Computed values

Q: What does r²SCAN+rVV10 give for trigonal PbP [P-3m1]?
A: The volume per atom is 24.0 A^3/atom.

Task: estimate the SevenNet-0 (machine-learned potential) result for orthorhombic TaIrNi [Imm2] (remark: doubtful: it relaxed to a cell whose proportions differ from the given one's by over 8%; without LO-TO splitting).
Answer: ω_max(Γ) 202 1/cm